Computed values

When Sn5S8Se2 (space group C2/m, monoclinic) is calculated with r²SCAN+D3(BJ), the average layer-to-layer distance is 6.029 angstrom.
When a Ra substitutional on La (RaLa) in Ba2LaRuO6 (space group P-1, triclinic) (substituted fraction x = 1/4) is calculated with DFT (PBEsol) (remark: not the ground state), the total magnetic moment per cell is 11 Bohr magnetons.
We ran GAM on an O substitutional on N (ON) (next to 1 Ge and 3 Si) in SnGe2Si3N8 (space group R-3m, rhombohedral) (substituted fraction x = 1/16) and found that its total magnetic moment per cell is 0.952 Bohr magnetons and its maximum spin magnetic moment on a single atom is 0.329 Bohr magnetons.
When a (0001)-oriented film of Ba2NiF6 (film thickness ~9 Å, plane indexed on the ordered lattice, Ca replacing the outermost Ba atoms) is calculated with DFT (r2SCAN), the CBM depth below vacuum is 2.31 eV.
We ran PET-OMat-S (machine-learned potential) on Ge substituting for Si in Cu2HgSiS2Se2 (space group Fmm2) (1 in 4) and found that its substitutional energy is 0.57 eV.
We ran DFT (LDA) on MgVI4 (space group P2/m, monoclinic) and found that its hole effective mass m_h* harmonically averaged over directions is 2.962 m_e and its maximum spin magnetic moment on a single atom is 2.493 Bohr magnetons.
When the neutral Nb vacancy (VNb) in HfNbO4 (space group P-421m, tetragonal) (24-atom supercell, referenced to the pure elements) is calculated with DFT (PBEsol) (remark: doubtful: a missing or small moment may come from starting with too little spin, or none), the formation energy is 4.36 eV.
We ran MACE-MPA-0+D3(BJ) (machine-learned potential) on Ba2Zr3O8 (space group C2/m, monoclinic) (remark: without LO-TO splitting) and found that its highest optical phonon frequency at Γ is 615 cm-1.